Calculations on monoclinic AlNi2Si (P21) with r²SCAN yield a D_calc of 6.25 g cm⁻³, an E_hull (compound itself excluded from the hull) of 12 meV atom⁻¹, an E_coh of 4.96 eV atom⁻¹ and a D(EF) of 0.36 per eV per atom.